When SrTeS3 in Pnma is calculated with HSE06, the calculated band gap is 2.46 eV.

We ran HSE06 on Rb₃AsSe₁₆ in Fd3̄, cubic and found that its calculated band gap is 1.78 eV.

We ran HSE06 on MnCaTlBr₆ in P3̄, trigonal and found that its calculated band gap is 1.00 eV.

When Cu2NpRuO8 in Cmmm is calculated with HSE06, the calculated band gap is 0.45 eV.

When TaInF₆ in P1, triclinic is calculated with HSE06, the calculated band gap is 4.85 eV.

We ran HSE06 on CeNa₃Cs₄F₁₂ in Im3̄m, cubic and found that its calculated band gap is 0.00 eV.

When NiTlRbBr₆ in P312, trigonal is calculated with r2SCAN+U+rVV10, the calculated band gap is 1.93 eV.

When EuLaLiS₃ in C2/m, monoclinic is calculated with HSE06, the calculated band gap is 0.89 eV.

When BaMoF6 in R-3 is calculated with HSE06, the calculated band gap is 2.30 eV.

When ScAgSrSe₂S in Cmcm, orthorhombic is calculated with HSE06, the calculated band gap is 1.91 eV.

When KCsSeS in P3m1, trigonal is calculated with HSE06, the calculated band gap is 2.17 eV.

When Zr₂Se in Pnnm, orthorhombic is calculated with HSE06, the calculated band gap is 0.00 eV.